Formula	Space group	Case	Functional	Atomic volume [Å3/atom]
HfZr2Cu	P4/mmm	-0.8% biaxial strain in the (001) plane	rMS-RPBEl	19.8
Pt₃Cd₂	P3̄m1, trigonal	-	HSE06 hybrid DFT	16.6
GaAl₃AsSb₃	P3m1, trigonal	+1.2% strain applied along the [0001] axis	r2SCAN meta-GGA	28.0
SiGe₃N₄	Pm, monoclinic	-	GGA-PBEsol	14.0
Se2S	C2	+2.4% biaxial strain in the (010) plane	MACE-MPA-0+D3(BJ) (machine-learned potential)	28.3
Sb₂S₂Te	R3̄m, rhombohedral	+0.75% isotropic strain within the (0001) plane	r2SCAN+D4	27.2
B₂Al₃As₅	I4̄m2, tetragonal	-	rVV10	19.8
InAlMo₂O₈	P3̄m1, trigonal	-	PET-OMAD-S (machine-learned potential)	16.0